{"compound": "Tl2CaF4", "space_group": "I4/mmm, #139", "method": "HSE06", "theoretical band gap [eV]": 5.12}
{"compound": "Mn2CoGe", "space_group": "F-43m", "system": "+0.75% uniaxial strain along [001]", "method": "CHGNet 0.3.0 (machine-learned potential)", "min. optical phonon freq. at Γ (imag. as negative) [cm^-1]": -36.61}
{"compound": "Sr6AsN", "space_group": "C2/m, #12", "system": "-2% uniaxial strain along [100]", "method": "TASK", "density of electronic states g(E) within roughly 0.2 eV on either side of the Fermi level [states/eV per atom]": 0.695}
{"compound": "Pb2IrBiO6", "space_group": "R-3, #148", "method": "PBEsol", "incompressibility [GPa]": 118}
{"compound": "aluminum monotelluride (AlTe)", "space_group": "R3m, #160", "system": "at 1.5 GPa", "method": "PBEsol on HSE06 bands+SOC", "one-third of the trace of the electron mobility tensor at 300 K [cm²/Vs]": 224.7, "in-plane (basal) electron mobility at 300 K [cm²/Vs]": 224.0, "electron mobility along the c axis at 300 K [cm²/Vs]": 226.0, "one-third of the trace of the hole mobility tensor at 300 K [cm²/Vs]": 310.9, "hole mobility perpendicular to the c axis at 300 K [cm²/Vs]": 155.2, "c-axis μp at 300 K [cm²/Vs]": 622.2}
{"compound": "ordered Ga0.25Al0.75As", "space_group": "P-43m, #215", "system": "-3% biaxial strain in the (001) plane", "method": "r²SCAN", "min. optical phonon freq. at Γ (imag. as negative) [cm^-1]": 89.72, "direction-averaged lattice contribution to the thermal conductivity at 300 K [W m-1 K-1]": 50.87, "phonon thermal conductivity κph in the plane normal to c at 300 K [W m-1 K-1]": 49.10, "lattice thermal conductivity κL along c at 300 K [W m-1 K-1]": 54.39, "isotopically pure lattice thermal conductivity κ_pure at 300 K, averaged over x, y and z [W m-1 K-1]": 51.55}
{"compound": "KAgNaIrH6", "space_group": "F-43m, #216", "method": "LDA", "reciprocal of the direction-averaged inverse hole effective mass [m_0]": 1.323, "largest normal-mode wavenumber at the simulation cell's Brillouin-zone center [cm^-1]": 2225}
{"compound": "Zr2AgAl2", "space_group": "P4/mbm, #127", "method": "r²SCAN", "density of electronic states g(E) within roughly 0.2 eV on either side of the Fermi level [states/eV per atom]": 0.401}
{"compound": "Cu5NiSn2", "space_group": "I4/mmm", "method": "PBEsol", "remark": "doubtful", "formation energy referenced to the Pm-3m phases of Ni3Sn and Cu3Sn [meV per atom]": -0.769}
{"compound": "BaGa2", "space_group": "I4_1/amd, #141", "method": "r²SCAN", "density of electronic states g(E) within roughly 0.2 eV on either side of the Fermi level [states/eV per atom]": 0.990, "ρ × λ (directional average) [10⁻¹⁶ Ω m²]": 21.58, "in-plane ρλ product [10⁻¹⁶ Ω m²]": 18.39, "ρλ figure of merit for c-axis transport [10⁻¹⁶ Ω m²]": 33.05}
{"compound": "Ba2P", "space_group": "I4/mmm, #139", "method": "rMS-RPBEl", "density of electronic states g(E) within roughly 0.2 eV on either side of the Fermi level [states/eV per atom]": 0.557}
{"compound": "NaRa2O6Br", "space_group": "Fm-3m, #225", "method": "HSE06", "theoretical minimum direct band gap [eV]": 2.856, "isotropic shear modulus μ (Hill approximation) [GPa]": 45.31, "Hill Young's modulus EH [GPa]": 115.0, "elastic modulus C11 [GPa]": 133.6, "elastic modulus C12 [GPa]": 57.59, "elastic modulus C44 [GPa]": 50.96}